DFT results

Crystal; Space group; Case; Theory; Remark; Result
CsAgSe4; P212121; neutral Se vacancy (next to 1 Ag and 1 Se), 24-atom cell, from the pure elements; HSE; doubtful: it includes the strain energy of another functional's geometry; defect formation energy 0.5 eV
Ni3Mg2Si Laves phase; -; neutral nickel on the silicon site, cell size N_atoms = 24; PBEsol+DMFT; -; "long-time d-shell moment in the paramagnet (maximum over sites) 0.183 μB; maximum equal-time d-shell moment 0.976 μB"
tetragonal Pt8Ge; No. 139; (100) slab, film 8.3 angstroms in thickness; GGA-PBEsol; -; D(E) averaged from about 0.2 eV below to about 0.2 eV above EF 1.374 states/eV per atom
Al2TeSSe; Cc; -; r²SCAN; doubtful; conduction-band effective mass 0.48 mₑ
cubic HgBe3Te4; No. 215; -; MACE-MPA-0 (machine-learned potential); -; "polycrystalline longitudinal sound velocity 4.201 km s⁻¹; shear sound speed (polycrystalline) 2.323 km s⁻¹; Debye temperature from elastic wave velocities 260.1 K"
rhombohedral Ga2RuSc4Mg; No. 166; neutral gallium on the ruthenium site, cell size N_atoms = 32; r²SCAN; -; "average outward breathing displacement of the defect's nearest neighbours 0.063 Å; maximum host-atom displacement 0.099 Å"
hexagonal Ti5Si3O; No. 193; -; HSE; -; bulk modulus B 181 GPa
BaCa2MgSe4; Cmcm; I substituting for Se (next to 4 Ca), 1 in 16; r²SCAN; -; energy of substitution 1.4 eV
orthorhombic Nb2TaSi6; No. 21; -; GGA-PBEsol; -; "shear sound speed (polycrystalline) 4.653 km s⁻¹; Debye temperature from elastic wave velocities 628.7 K"
tetragonal AgIrSc2; No. 123; substitutional lead impurity at the silver site, substitution level 1/8; SOGGA; doubtful: it includes the strain energy of another functional's geometry; energy of substitution 0.3 eV
rock-salt MgO; -; substitutional niobium impurity at the magnesium site, doped with 6.25% niobium; PBEsol+DMFT; -; "long-time d-shell moment in the paramagnet (maximum over sites) 2.778 μB; maximum equal-time d-shell moment 2.901 μB"
tetragonal AuPd3; No. 139; (100) slab, film 3.9 angstroms in thickness; r²SCAN; -; D(E) averaged from about 0.2 eV below to about 0.2 eV above EF 1.821 states/eV per atom
L12 FeNi3; -; substitutional ruthenium impurity at the iron site, substitution level 1/8; optB86b-vdW; -; "D(E) averaged from about 0.4 eV below to about 0.4 eV above EF 1.005 states/eV per atom; DOS spin polarization near EF -54.77 %; total spin moment per cell 36.5 μB; largest local spin magnetic moment μ_spin 2.919 μB"
tetragonal InK4Br5; No. 87; -; HSE; -; enthalpy of formation -1.7 eV/atom
monoclinic ZnHgCdS3; No. 4; (100) slab, film 12.0 angstroms in thickness; r2SCAN+D3(BJ); -; E_vac − E_CBM 4.3 eV
monoclinic Al2In3P5; No. 8; substitutional tin impurity at the aluminum site (site 1 of 2), substitution level 1/6; GGA-PBEsol; -; energy of substitution 1.5 eV